First-principles data

Task: estimate the r2SCAN+rVV10 result for a surface Ni atom (bonded to 6 Al and 3 Ni, and to S of the adsorbate; 0.2 Å below the adsorbate-free surface's top heavy atom; one of 2 alike) beside reacted SF4 (split into S (on Al and Ni), 2 × F (on Al and Ni) and 2 × F (on Al)) on NiAl(110) (clean surface) (coverage 1.08 per nm²) (remark: other products may be lower).
Answer: shortest Ni–Al bond length 2.33 angstrom, largest bond length d(Ni–Al) 2.53 angstrom, shortest Ni–Ni bond 2.71 angstrom, Ni-Ni bond length (max) 2.76 angstrom and Ni(surface)-S(adsorbate) bond distance 2.29 angstrom